First-principles data

When a freestanding (111) thin film (t = 1.12 nm) of RuAl [Pm-3m] (13 atomic planes, Al termination on each side, ordered O adsorption on the top surface at 6.5 atoms nm⁻²) is calculated with RPBE on rescaled r²SCAN geometries (remark: not checked against measurements), the adsorption energy per O atom (against ½ O2, negative if bound, without zero-point energy) is -2.41 eV.
We ran RPBE on rescaled r²SCAN geometries on a free-standing 1.13 nm thick (112) film of NbAs [I41md] (10 atomic layers, unlike faces with the top one Nb-terminated, with 3.2 O atoms/nm² adsorbed in an ordered layer on the top face) (remark: not checked against measurements) and found that its adsorption energy per O atom (against ½ O2, negative if bound, without zero-point energy) is -3.95 eV.